Relaxed structures from a DFT study of the reaction N-H* + SiMe3(NMe2) → N-SiMe3* + HNMe2 (first ligand exchange) on θ-TaN(0001), with a full layer of NH in the places of the next N

They can include metastable forms and reference structures, such as a clean host or a free molecule. Learned potentials proposed many of the starting structures, and made any amorphous part.

A slab (C5H27N49SiTa48, net moment 1.5 μB), relaxed in r2SCAN+rVV10 with the first 36 atoms held:
130
Lattice="10.1499 0 0 -5.0749 8.79 0 0 0 30" pbc="T T F"
Ta 0 0 6
Ta 5.075 0 6
Ta 2.537 1.465 6
Ta 7.612 1.465 6
Ta 0 2.93 6
Ta 5.075 2.93 6
Ta -2.537 4.395 6
Ta 2.537 4.395 6
Ta 0 5.86 6
Ta 5.075 5.86 6
Ta -2.537 7.325 6
Ta 2.537 7.325 6
N 3.383 0 7.44
N 8.458 0 7.44
N 0.846 1.465 7.44
N 5.921 1.465 7.44
N -1.692 2.93 7.44
N 3.383 2.93 7.44
N 0.846 4.395 7.44
N 5.921 4.395 7.44
N -1.692 5.86 7.44
N 3.383 5.86 7.44
N -4.229 7.325 7.44
N 0.846 7.325 7.44
Ta 0 0 8.88
Ta 5.075 0 8.88
Ta 2.537 1.465 8.88
Ta 7.612 1.465 8.88
Ta 0 2.93 8.88
Ta 5.075 2.93 8.88
Ta -2.537 4.395 8.88
Ta 2.537 4.395 8.88
Ta 0 5.86 8.88
Ta 5.075 5.86 8.88
Ta -2.537 7.325 8.88
Ta 2.537 7.325 8.88
N 3.383 0 10.315
N 8.459 0 10.313
N 0.846 1.465 10.315
N 5.92 1.465 10.315
N -1.691 2.93 10.313
N 3.383 2.93 10.314
N 0.846 4.395 10.314
N 5.92 4.395 10.315
N -1.691 5.861 10.313
N 3.383 5.86 10.314
N -4.229 7.325 10.315
N 0.846 7.325 10.315
Ta 0 0 11.77
Ta 5.075 0 11.77
Ta 2.537 1.465 11.77
Ta 7.613 1.465 11.769
Ta 0 2.93 11.769
Ta 5.074 2.93 11.769
Ta -2.538 4.396 11.765
Ta 2.538 4.395 11.771
Ta 0 5.861 11.769
Ta 5.074 5.861 11.771
Ta -2.538 7.326 11.772
Ta 2.539 7.326 11.77
N 8.456 0.005 13.175
N 0.846 1.466 13.172
N 5.925 1.466 13.175
N 3.381 2.934 13.175
N 8.456 2.926 13.17
N 0.85 4.396 13.175
N 5.919 4.396 13.17
N -1.694 5.866 13.173
N 3.382 5.857 13.177
N -4.225 7.324 13.179
N 0.846 7.325 13.172
N -1.694 8.786 13.177
Ta 0.006 0.01 14.637
Ta 2.522 1.464 14.637
Ta 7.613 1.465 14.641
Ta 0.006 2.918 14.637
Ta 5.079 2.943 14.638
Ta 2.537 4.395 14.641
Ta 7.597 4.397 14.617
Ta 5.08 5.849 14.647
Ta 0.008 5.875 14.638
Ta -2.536 7.325 14.65
Ta 2.527 7.327 14.635
Ta 0.008 8.778 14.636
N 3.394 0.017 15.871
N 0.845 1.465 15.87
N 5.908 1.467 15.869
N -1.689 2.948 15.857
N 3.387 2.917 15.87
N 0.832 4.395 15.871
N 5.929 4.389 15.865
N -1.683 5.837 15.864
N 3.381 5.871 15.871
N 0.849 7.326 15.869
N 5.909 7.327 15.877
N 3.388 8.782 15.869
H 3.42 0.068 16.881
H 0.848 1.475 16.882
H 5.879 1.462 16.881
H 3.4 2.905 16.882
H -1.711 3.027 16.864
H 0.813 4.4 16.883
H 6.052 4.355 16.868
H -1.7 5.714 16.869
H 3.347 5.888 16.882
H 0.835 7.322 16.881
H 5.874 7.354 16.888
H 3.394 8.764 16.881
H 5.009 5.667 18.1
H -2.373 7.287 18.076
H 7.415 2.303 18.537
H -0.643 3.482 18.573
H 5.929 3.108 19.04
N 7.648 4.319 19.095
H -0.578 5.167 19.088
C 6.998 3.027 19.249
C 5.074 5.733 19.189
C -2.424 7.257 19.168
C -1.064 4.208 19.28
H 4.6 6.671 19.494
H -2.976 8.142 19.5
H 4.483 4.92 19.617
H -1.409 7.346 19.561
Si -3.3 5.72 19.767
H 7.12 2.601 20.259
H -0.785 3.876 20.293
C -3.267 5.689 21.643
H 6.379 4.802 22.037
H -2.243 5.685 22.026
H -3.77 6.564 22.063

A slab (C5H27N49SiTa48, net moment 0.4 μB), relaxed in r2SCAN+rVV10 with the first 36 atoms held:
130
Lattice="10.1499 0 0 -5.0749 8.79 0 0 0 30" pbc="T T F"
Ta 0 0 6
Ta 5.075 0 6
Ta 2.537 1.465 6
Ta 7.612 1.465 6
Ta 0 2.93 6
Ta 5.075 2.93 6
Ta -2.537 4.395 6
Ta 2.537 4.395 6
Ta 0 5.86 6
Ta 5.075 5.86 6
Ta -2.537 7.325 6
Ta 2.537 7.325 6
N 3.383 0 7.44
N 8.458 0 7.44
N 0.846 1.465 7.44
N 5.921 1.465 7.44
N -1.692 2.93 7.44
N 3.383 2.93 7.44
N 0.846 4.395 7.44
N 5.921 4.395 7.44
N -1.692 5.86 7.44
N 3.383 5.86 7.44
N -4.229 7.325 7.44
N 0.846 7.325 7.44
Ta 0 0 8.88
Ta 5.075 0 8.88
Ta 2.537 1.465 8.88
Ta 7.612 1.465 8.88
Ta 0 2.93 8.88
Ta 5.075 2.93 8.88
Ta -2.537 4.395 8.88
Ta 2.537 4.395 8.88
Ta 0 5.86 8.88
Ta 5.075 5.86 8.88
Ta -2.537 7.325 8.88
Ta 2.537 7.325 8.88
N 3.384 0 10.314
N 8.458 0 10.313
N 0.846 1.465 10.315
N 5.92 1.465 10.314
N -1.691 2.93 10.313
N 3.383 2.93 10.314
N 0.846 4.395 10.314
N 5.92 4.395 10.314
N -1.691 5.861 10.313
N 3.383 5.86 10.314
N -4.229 7.325 10.314
N 0.846 7.325 10.315
Ta 5.075 0 11.77
Ta 2.537 1.464 11.77
Ta 7.613 1.464 11.77
Ta 0 2.929 11.769
Ta 5.074 2.931 11.769
Ta -2.538 4.396 11.765
Ta 2.538 4.395 11.771
Ta 0.001 5.861 11.769
Ta 5.074 5.862 11.771
Ta -2.538 7.326 11.772
Ta 2.54 7.325 11.77
Ta 5.075 8.788 11.77
N 8.457 0.003 13.175
N 0.846 1.467 13.173
N 5.925 1.466 13.175
N 3.381 2.932 13.175
N 8.456 2.926 13.17
N 0.849 4.395 13.175
N 5.92 4.394 13.17
N -1.693 5.865 13.173
N 3.383 5.858 13.176
N -4.226 7.323 13.178
N 0.845 7.325 13.172
N -1.693 8.786 13.177
Ta 2.52 1.462 14.637
Ta 7.613 1.464 14.641
Ta 0.005 2.915 14.638
Ta 5.078 2.945 14.638
Ta 2.537 4.394 14.64
Ta 7.596 4.399 14.617
Ta 0.011 5.875 14.639
Ta 5.074 5.86 14.646
Ta -2.535 7.325 14.649
Ta 2.542 7.326 14.636
Ta -5.075 8.788 14.637
Ta 0.011 8.777 14.636
N 3.397 0.017 15.869
N 8.459 0 15.874
N 0.844 1.462 15.871
N 5.907 1.47 15.869
N 3.386 2.915 15.868
N -1.692 2.95 15.856
N 0.831 4.392 15.869
N 5.928 4.392 15.864
N -1.679 5.837 15.862
N 3.376 5.86 15.874
N -4.229 7.327 15.879
N 0.852 7.325 15.87
H 3.424 0.07 16.879
H 0.854 1.481 16.882
H 5.879 1.465 16.88
H 3.399 2.902 16.881
H -1.716 3.032 16.863
H 6.053 4.346 16.867
H 0.812 4.397 16.881
H -1.698 5.712 16.867
H 3.334 5.866 16.884
H 0.826 7.323 16.882
H 5.898 7.356 16.89
H 3.383 8.786 16.887
H 5.026 5.672 18.094
H -2.346 7.285 18.066
H 7.406 2.298 18.535
H -0.641 3.453 18.579
H 5.924 3.12 19.024
N 7.656 4.313 19.09
H -0.558 5.138 19.095
C 6.991 3.028 19.241
C 5.095 5.753 19.182
C -2.388 7.252 19.158
C -1.058 4.185 19.283
H 4.634 6.701 19.473
H -1.367 7.326 19.541
H -2.926 8.142 19.498
H 4.496 4.953 19.624
Si -3.278 5.724 19.759
H 7.101 2.603 20.253
H -0.789 3.849 20.298
C -3.242 5.695 21.635
H 6.401 4.812 22.032
H -2.217 5.686 22.014
H -3.738 6.574 22.055

A slab (C5H27N49SiTa48, net moment 0.8 μB), relaxed in r2SCAN+rVV10 with the first 36 atoms held:
130
Lattice="10.1499 0 0 -5.0749 8.79 0 0 0 30" pbc="T T F"
Ta 0 0 6
Ta 5.075 0 6
Ta 2.537 1.465 6
Ta 7.612 1.465 6
Ta 0 2.93 6
Ta 5.075 2.93 6
Ta -2.537 4.395 6
Ta 2.537 4.395 6
Ta 0 5.86 6
Ta 5.075 5.86 6
Ta -2.537 7.325 6
Ta 2.537 7.325 6
N 3.383 0 7.44
N 8.458 0 7.44
N 0.846 1.465 7.44
N 5.921 1.465 7.44
N -1.692 2.93 7.44
N 3.383 2.93 7.44
N 0.846 4.395 7.44
N 5.921 4.395 7.44
N -1.692 5.86 7.44
N 3.383 5.86 7.44
N -4.229 7.325 7.44
N 0.846 7.325 7.44
Ta 0 0 8.88
Ta 5.075 0 8.88
Ta 2.537 1.465 8.88
Ta 7.612 1.465 8.88
Ta 0 2.93 8.88
Ta 5.075 2.93 8.88
Ta -2.537 4.395 8.88
Ta 2.537 4.395 8.88
Ta 0 5.86 8.88
Ta 5.075 5.86 8.88
Ta -2.537 7.325 8.88
Ta 2.537 7.325 8.88
N 3.383 -0.001 10.314
N 8.458 0 10.314
N 0.846 1.465 10.314
N 5.921 1.465 10.314
N -1.691 2.93 10.314
N 3.384 2.93 10.313
N 0.846 4.395 10.313
N 5.921 4.396 10.314
N -1.693 5.86 10.313
N 3.383 5.861 10.314
N -4.23 7.325 10.315
N 0.846 7.326 10.314
Ta 0 0.002 11.77
Ta 5.075 0.002 11.769
Ta 2.538 1.466 11.77
Ta 7.614 1.466 11.771
Ta 0 2.93 11.771
Ta 5.075 2.93 11.77
Ta -2.537 4.395 11.771
Ta 2.539 4.394 11.769
Ta 0 5.858 11.765
Ta 5.075 5.859 11.77
Ta -2.539 7.325 11.77
Ta 2.537 7.326 11.77
N 3.381 0.002 13.176
N 8.455 0.002 13.176
N 0.846 1.464 13.175
N 5.921 1.463 13.174
N -1.69 2.932 13.179
N 3.385 2.93 13.175
N 0.847 4.396 13.171
N 5.922 4.397 13.175
N -1.696 5.858 13.173
N 3.38 5.858 13.176
N -4.226 7.326 13.175
N 0.85 7.326 13.171
Ta 0.004 0.019 14.638
Ta 5.082 0.017 14.64
Ta 2.539 1.469 14.638
Ta 7.614 1.47 14.639
Ta 0.005 2.932 14.646
Ta 5.081 2.93 14.636
Ta -2.536 4.395 14.648
Ta 2.54 4.39 14.639
Ta 0.005 5.842 14.618
Ta 5.081 5.844 14.637
Ta -2.56 7.325 14.64
Ta 2.517 7.325 14.64
N 0.851 1.459 15.874
N 5.923 1.465 15.873
N -1.687 2.929 15.88
N 3.392 2.929 15.873
N 0.85 4.408 15.866
N 5.917 4.396 15.874
N -1.678 5.883 15.862
N 3.386 5.873 15.869
N 0.822 7.319 15.856
N 5.899 7.327 15.867
N -1.687 8.777 15.869
N 3.386 8.777 15.869
H 0.857 1.403 16.884
H 5.909 1.448 16.885
H 3.388 2.929 16.885
H 8.45 2.895 16.891
H 5.863 4.408 16.883
H 0.81 4.538 16.869
H -1.561 5.931 16.867
H 3.403 5.885 16.881
H 0.778 7.249 16.863
H 5.899 7.321 16.879
H -1.682 8.758 16.881
H 3.399 8.759 16.882
H 0.216 2.995 18.108
H -2.571 4.574 18.065
H 1.921 6.785 18.537
H -0.147 8.001 18.567
H 1.969 5.09 19.02
N 0.06 5.971 19.087
H -1.636 7.215 19.09
C 0.126 3.033 19.197
C -2.523 4.56 19.157
C 1.504 6.053 19.241
C -0.562 7.272 19.275
H -0.447 2.156 19.513
H 7.136 3.644 19.501
H -3.11 5.4 19.536
H 1.126 2.937 19.626
Si -0.756 4.58 19.761
H 1.812 6.361 20.254
H -0.407 7.679 20.289
C -0.753 4.639 21.637
H 0.264 4.662 22.036
H -1.274 5.525 22.008
H -1.253 3.765 22.062

A slab (C5H27N49SiTa48, net moment 0.8 μB), relaxed in r2SCAN+rVV10 with the first 36 atoms held:
130
Lattice="10.1499 0 0 -5.0749 8.79 0 0 0 30" pbc="T T F"
Ta 0 0 6
Ta 5.075 0 6
Ta 2.537 1.465 6
Ta 7.612 1.465 6
Ta 0 2.93 6
Ta 5.075 2.93 6
Ta -2.537 4.395 6
Ta 2.537 4.395 6
Ta 0 5.86 6
Ta 5.075 5.86 6
Ta -2.537 7.325 6
Ta 2.537 7.325 6
N 3.383 0 7.44
N 8.458 0 7.44
N 0.846 1.465 7.44
N 5.921 1.465 7.44
N -1.692 2.93 7.44
N 3.383 2.93 7.44
N 0.846 4.395 7.44
N 5.921 4.395 7.44
N -1.692 5.86 7.44
N 3.383 5.86 7.44
N -4.229 7.325 7.44
N 0.846 7.325 7.44
Ta 0 0 8.88
Ta 5.075 0 8.88
Ta 2.537 1.465 8.88
Ta 7.612 1.465 8.88
Ta 0 2.93 8.88
Ta 5.075 2.93 8.88
Ta -2.537 4.395 8.88
Ta 2.537 4.395 8.88
Ta 0 5.86 8.88
Ta 5.075 5.86 8.88
Ta -2.537 7.325 8.88
Ta 2.537 7.325 8.88
N 3.383 0 10.314
N 8.458 0 10.314
N 0.846 1.465 10.315
N 5.921 1.465 10.314
N -1.692 2.93 10.314
N 3.383 2.93 10.313
N 0.846 4.395 10.314
N 5.92 4.395 10.315
N -1.691 5.86 10.314
N 3.383 5.86 10.314
N -4.229 7.325 10.314
N 0.846 7.325 10.315
Ta -0.001 0 11.77
Ta 5.075 -0.001 11.769
Ta 2.538 1.465 11.769
Ta 7.612 1.465 11.772
Ta 0 2.93 11.769
Ta 5.075 2.93 11.768
Ta -2.538 4.395 11.768
Ta 2.538 4.395 11.77
Ta 0 5.86 11.77
Ta 5.075 5.861 11.77
Ta -2.538 7.325 11.77
Ta 2.538 7.325 11.77
N 8.455 0.005 13.177
N 0.847 1.466 13.171
N 5.926 1.464 13.175
N 3.381 2.934 13.173
N 8.455 2.927 13.175
N 0.85 4.394 13.176
N 5.919 4.395 13.171
N -1.693 5.864 13.175
N 3.382 5.856 13.176
N -4.226 7.327 13.176
N 0.846 7.324 13.173
N -1.694 8.785 13.174
Ta 0.006 0.014 14.636
Ta 2.526 1.464 14.634
Ta 7.613 1.467 14.65
Ta 0.004 2.917 14.637
Ta 5.082 2.942 14.632
Ta 2.539 4.396 14.641
Ta 7.596 4.396 14.631
Ta 0.009 5.87 14.64
Ta 5.081 5.852 14.639
Ta -2.538 7.326 14.641
Ta 2.526 7.324 14.637
Ta 0.008 8.775 14.635
N 3.391 0.01 15.869
N 0.852 1.465 15.866
N 5.901 1.465 15.867
N -1.686 2.948 15.865
N 3.389 2.917 15.868
N 0.837 4.39 15.87
N 5.918 4.393 15.866
N -1.685 5.849 15.864
N 3.39 5.87 15.872
N 0.848 7.327 15.871
N 5.908 7.328 15.871
N 3.389 8.778 15.873
H 3.4 0.024 16.882
H 0.882 1.474 16.875
H 5.848 1.466 16.877
H 3.401 2.897 16.881
H -1.677 3.065 16.875
H 0.83 4.359 16.881
H 5.909 4.353 16.876
H -1.678 5.819 16.873
H 3.402 5.889 16.885
H 0.86 7.348 16.882
H 5.873 7.349 16.882
H 3.402 8.74 16.885
H -3.33 5.798 18.152
H -0.047 5.792 18.182
H -0.516 1.69 18.435
H 7.296 1.689 18.406
H 0.4 3.081 19.024
H 6.367 3.066 19.006
N -1.693 3.291 19.087
C -0.494 2.478 19.197
C 7.263 2.467 19.179
C -3.239 5.785 19.241
C -0.166 5.792 19.269
H -3.194 6.824 19.58
H -0.226 6.834 19.595
H 0.742 5.371 19.708
H 5.996 5.352 19.654
Si -1.705 4.878 19.808
H -0.395 1.986 20.179
H 7.161 1.965 20.155
C -1.723 4.783 21.682
H 7.542 4.255 22.045
H -0.843 4.257 22.062
H -1.728 5.78 22.132

A slab (C3H20N48SiTa48, net moment 0.3 μB), relaxed in r2SCAN+rVV10 with the first 36 atoms held:
120
Lattice="10.1499 0 0 -5.0749 8.79 0 0 0 30" pbc="T T F"
Ta 0 0 6
Ta 5.075 0 6
Ta 2.537 1.465 6
Ta 7.612 1.465 6
Ta 0 2.93 6
Ta 5.075 2.93 6
Ta -2.537 4.395 6
Ta 2.537 4.395 6
Ta 0 5.86 6
Ta 5.075 5.86 6
Ta -2.537 7.325 6
Ta 2.537 7.325 6
N 3.383 0 7.44
N 8.458 0 7.44
N 0.846 1.465 7.44
N 5.921 1.465 7.44
N -1.692 2.93 7.44
N 3.383 2.93 7.44
N 0.846 4.395 7.44
N 5.921 4.395 7.44
N -1.692 5.86 7.44
N 3.383 5.86 7.44
N -4.229 7.325 7.44
N 0.846 7.325 7.44
Ta 0 0 8.88
Ta 5.075 0 8.88
Ta 2.537 1.465 8.88
Ta 7.612 1.465 8.88
Ta 0 2.93 8.88
Ta 5.075 2.93 8.88
Ta -2.537 4.395 8.88
Ta 2.537 4.395 8.88
Ta 0 5.86 8.88
Ta 5.075 5.86 8.88
Ta -2.537 7.325 8.88
Ta 2.537 7.325 8.88
N 3.382 -0.001 10.315
N 8.458 0 10.313
N 0.845 1.466 10.314
N 5.919 1.464 10.314
N -1.692 2.931 10.314
N 3.383 2.93 10.314
N 0.846 4.396 10.314
N 5.922 4.395 10.315
N -1.692 5.86 10.316
N 3.384 5.86 10.313
N -4.228 7.325 10.315
N 0.845 7.324 10.315
Ta 0.002 0 11.765
Ta 2.536 1.465 11.769
Ta 7.61 1.466 11.765
Ta -0.001 2.936 11.769
Ta 5.075 2.93 11.768
Ta -2.535 4.396 11.776
Ta 2.538 4.397 11.769
Ta -0.002 5.86 11.775
Ta 5.079 5.858 11.769
Ta -2.536 7.323 11.776
Ta 2.537 7.323 11.765
Ta -0.003 8.786 11.769
N 8.454 0.001 13.165
N 0.847 1.471 13.168
N 5.921 1.46 13.168
N 3.381 2.932 13.172
N 8.454 2.933 13.175
N 0.846 4.4 13.177
N 5.927 4.392 13.178
N -1.692 5.86 13.191
N 3.389 5.858 13.17
N -4.222 7.327 13.176
N 0.845 7.322 13.173
N -1.7 8.784 13.18
Ta 0.01 0.008 14.62
Ta 2.519 1.473 14.634
Ta 7.589 1.46 14.623
Ta 5.08 2.936 14.632
Ta 0.005 2.957 14.636
Ta 2.545 4.399 14.635
Ta 5.095 5.841 14.635
Ta 2.53 7.321 14.622
Ta -0.005 8.77 14.635
Ta -2.529 4.401 14.664
Ta -0.008 5.86 14.663
Ta -2.53 7.313 14.664
N 8.469 0 15.849
N 8.462 2.886 15.846
N 0.87 7.336 15.849
N 5.887 7.345 15.843
N 3.376 0.027 15.873
N 0.827 1.466 15.86
N 5.905 1.458 15.862
N 3.389 2.922 15.865
N 0.867 4.394 15.877
N 5.914 4.378 15.876
N 3.397 5.876 15.862
N -1.692 5.86 15.992
H 8.478 2.793 16.848
H 5.798 7.393 16.844
H 8.486 0.001 16.861
H 3.376 0.09 16.883
H 0.815 1.443 16.872
H 5.915 1.459 16.874
H 3.398 2.903 16.877
H 5.855 4.344 16.884
H 0.908 4.357 16.887
H 3.401 5.902 16.875
H 0.942 7.391 16.851
Si -1.695 5.86 17.723
H 5.955 5.969 18.239
H -0.356 7.971 18.25
H -0.536 3.645 18.254
H 7.863 3.536 18.514
H 0.611 6.509 18.523
H -3.409 7.535 18.515
C -1.418 4.197 18.586
C -3.277 6.45 18.581
C -0.396 6.933 18.587
H -1.281 4.417 19.649
H -3.163 6.215 19.644
H -0.659 6.948 19.649

A slab (C3H20N48SiTa48, net moment 0.3 μB), relaxed in r2SCAN+rVV10 with the first 36 atoms held:
120
Lattice="10.1499 0 0 -5.0749 8.79 0 0 0 30" pbc="T T F"
Ta 0 0 6
Ta 5.075 0 6
Ta 2.537 1.465 6
Ta 7.612 1.465 6
Ta 0 2.93 6
Ta 5.075 2.93 6
Ta -2.537 4.395 6
Ta 2.537 4.395 6
Ta 0 5.86 6
Ta 5.075 5.86 6
Ta -2.537 7.325 6
Ta 2.537 7.325 6
N 3.383 0 7.44
N 8.458 0 7.44
N 0.846 1.465 7.44
N 5.921 1.465 7.44
N -1.692 2.93 7.44
N 3.383 2.93 7.44
N 0.846 4.395 7.44
N 5.921 4.395 7.44
N -1.692 5.86 7.44
N 3.383 5.86 7.44
N -4.229 7.325 7.44
N 0.846 7.325 7.44
Ta 0 0 8.88
Ta 5.075 0 8.88
Ta 2.537 1.465 8.88
Ta 7.612 1.465 8.88
Ta 0 2.93 8.88
Ta 5.075 2.93 8.88
Ta -2.537 4.395 8.88
Ta 2.537 4.395 8.88
Ta 0 5.86 8.88
Ta 5.075 5.86 8.88
Ta -2.537 7.325 8.88
Ta 2.537 7.325 8.88
N 3.382 -0.001 10.315
N 8.458 0 10.313
N 0.845 1.466 10.314
N 5.919 1.464 10.314
N -1.692 2.931 10.314
N 3.383 2.93 10.314
N 0.846 4.396 10.315
N 5.922 4.395 10.315
N -1.692 5.86 10.316
N 3.384 5.86 10.313
N -4.228 7.325 10.315
N 0.845 7.324 10.315
Ta 0.002 0 11.765
Ta 2.536 1.465 11.769
Ta 7.61 1.466 11.765
Ta -0.001 2.935 11.769
Ta 5.075 2.93 11.768
Ta -2.535 4.396 11.776
Ta 2.538 4.397 11.769
Ta -0.002 5.859 11.775
Ta 5.079 5.858 11.769
Ta -2.536 7.323 11.776
Ta 2.537 7.323 11.765
Ta -0.003 8.786 11.768
N 8.454 0.001 13.165
N 0.847 1.471 13.168
N 5.92 1.46 13.168
N 3.381 2.932 13.171
N 8.454 2.933 13.175
N 0.846 4.4 13.178
N 5.927 4.393 13.177
N -1.692 5.86 13.191
N 3.389 5.858 13.17
N -4.222 7.326 13.176
N 0.845 7.322 13.174
N -1.7 8.784 13.18
Ta 0.009 0.008 14.62
Ta 2.52 1.473 14.634
Ta 7.59 1.46 14.623
Ta 5.079 2.935 14.632
Ta 0.005 2.956 14.636
Ta 2.545 4.4 14.634
Ta 5.095 5.842 14.635
Ta 2.53 7.321 14.622
Ta -0.006 8.77 14.635
Ta -2.529 4.401 14.664
Ta -0.008 5.859 14.663
Ta -2.53 7.313 14.664
N 8.462 2.886 15.846
N 0.87 7.336 15.849
N 5.886 7.345 15.844
N 3.394 8.789 15.849
N 3.376 0.027 15.873
N 0.827 1.466 15.86
N 5.906 1.459 15.862
N 3.388 2.922 15.865
N 0.867 4.394 15.877
N 5.914 4.378 15.875
N 3.397 5.876 15.862
N -1.693 5.86 15.992
H 8.477 2.794 16.848
H 5.799 7.393 16.845
H 8.486 0 16.862
H 3.376 0.09 16.883
H 0.815 1.443 16.872
H 5.917 1.46 16.874
H 3.396 2.905 16.877
H 5.855 4.344 16.884
H 0.909 4.357 16.887
H 3.402 5.902 16.875
H 0.942 7.391 16.851
Si -1.695 5.859 17.723
H 5.955 5.97 18.24
H -0.538 3.643 18.253
H -0.355 7.969 18.252
H 7.86 3.536 18.514
H 0.612 6.507 18.521
H -3.407 7.536 18.516
C -1.419 4.196 18.586
C -3.276 6.452 18.582
C -0.394 6.931 18.588
H -1.282 4.415 19.649
H -3.161 6.216 19.645
H -0.656 6.943 19.65

A slab (C3H20N48SiTa48, net moment 0.3 μB), relaxed in r2SCAN+rVV10 with the first 36 atoms held:
120
Lattice="10.1499 0 0 -5.0749 8.79 0 0 0 30" pbc="T T F"
Ta 0 0 6
Ta 5.075 0 6
Ta 2.537 1.465 6
Ta 7.612 1.465 6
Ta 0 2.93 6
Ta 5.075 2.93 6
Ta -2.537 4.395 6
Ta 2.537 4.395 6
Ta 0 5.86 6
Ta 5.075 5.86 6
Ta -2.537 7.325 6
Ta 2.537 7.325 6
N 3.383 0 7.44
N 8.458 0 7.44
N 0.846 1.465 7.44
N 5.921 1.465 7.44
N -1.692 2.93 7.44
N 3.383 2.93 7.44
N 0.846 4.395 7.44
N 5.921 4.395 7.44
N -1.692 5.86 7.44
N 3.383 5.86 7.44
N -4.229 7.325 7.44
N 0.846 7.325 7.44
Ta 0 0 8.88
Ta 5.075 0 8.88
Ta 2.537 1.465 8.88
Ta 7.612 1.465 8.88
Ta 0 2.93 8.88
Ta 5.075 2.93 8.88
Ta -2.537 4.395 8.88
Ta 2.537 4.395 8.88
Ta 0 5.86 8.88
Ta 5.075 5.86 8.88
Ta -2.537 7.325 8.88
Ta 2.537 7.325 8.88
N 8.458 0 10.313
N 0.846 1.466 10.314
N 5.92 1.464 10.313
N -1.692 2.931 10.315
N 3.383 2.93 10.314
N 0.846 4.396 10.315
N 5.922 4.395 10.315
N -1.692 5.86 10.316
N 3.384 5.86 10.314
N -4.228 7.325 10.314
N 0.845 7.324 10.315
N -1.693 8.789 10.315
Ta 0.002 0.001 11.765
Ta 2.537 1.465 11.768
Ta 7.611 1.466 11.765
Ta -0.002 2.935 11.769
Ta 5.075 2.929 11.768
Ta -2.536 4.397 11.775
Ta 2.538 4.396 11.769
Ta -0.002 5.86 11.776
Ta 5.08 5.858 11.768
Ta -2.538 7.322 11.776
Ta 2.536 7.323 11.765
Ta -0.004 8.788 11.768
N 8.46 0.002 13.166
N 0.841 1.468 13.17
N 5.914 1.462 13.169
N -1.694 2.932 13.174
N 3.387 2.931 13.173
N 0.844 4.405 13.181
N 5.926 4.392 13.177
N -1.691 5.86 13.191
N 3.387 5.857 13.17
N -4.222 7.326 13.176
N 0.844 7.319 13.176
N -1.697 8.786 13.177
Ta 0.009 0.022 14.622
Ta 2.542 1.455 14.633
Ta 7.611 1.471 14.621
Ta -0.019 2.943 14.636
Ta 5.073 2.922 14.635
Ta 2.553 4.413 14.635
Ta 5.099 5.839 14.635
Ta 2.533 7.311 14.623
Ta -0.026 8.784 14.634
Ta -2.533 4.403 14.663
Ta -0.013 5.86 14.665
Ta -2.534 7.313 14.664
N 8.455 2.901 15.85
N 0.876 7.348 15.844
N 5.878 7.343 15.845
N 3.381 8.781 15.849
N 3.372 0.012 15.877
N 5.927 1.447 15.863
N 0.847 1.482 15.861
N 3.371 2.931 15.866
N 0.873 4.383 15.874
N 5.91 4.376 15.879
N 3.4 5.878 15.86
N -1.692 5.859 15.995
H 0.963 7.408 16.845
H 5.789 7.372 16.847
H 3.374 0.082 16.886
H 5.946 1.433 16.875
H 0.843 1.473 16.874
H 8.47 2.811 16.851
H 3.358 2.931 16.878
H 0.927 4.345 16.883
H 5.858 4.363 16.889
H 3.396 5.906 16.872
H 3.378 8.769 16.862
Si -1.694 5.859 17.728
H -0.611 3.621 18.3
H 5.977 6.032 18.295
H -0.296 7.916 18.29
H 7.775 3.543 18.479
H 0.653 6.426 18.472
H -3.367 7.604 18.468
C -1.498 4.187 18.594
C -3.243 6.524 18.589
C -0.342 6.866 18.59
H -1.405 4.398 19.664
H -3.107 6.344 19.66
H -0.568 6.844 19.66
